Computed values

Compound  Symmetry  Case  Theory  Remark  Result
TaVS₅  No. 107  2 GPa  PBE  -  lattice parameter a 6.308 Å; cell length c 10.84 Å; D_calc 3.020 g/cm^3; average distance from each atom to its closest neighbor 2.214 Å; distance from tantalum to the closest atom in its first coordination shell 2.240 Å; first-shell Ta bond distance (max.) 2.341 Å
Fe₃NiP  No. 221  -  LDA  doubtful  E_f 0.55 eV/atom
ordered Hg₀.₅Zn₀.₅Se  No. 156  ε_[11̄00] = +2.4%, uniaxial  Stillinger-Weber (force field)  -  V/N 25.5 Å³ per atom
Ti₂NbN₃  No. 139  biaxially strained by +0.75% in the (001) plane  optB88-vdW  -  theoretical energy gap 0.00 eV